First-principles data

r2SCAN predicts that the threading screw (c-type) dislocation in InN (P63mc) (Burgers vector [0001], line along [0001], core structure: double 6 ring, with its middle columns unbonded, dipole array with cores 21 Å apart) (remark: not checked against measurements) has a prelogarithmic factor Kb²/4π of 0.824 eV/Å and an excess volume per unit length, ΔV/L of -0.6 Å³/Å.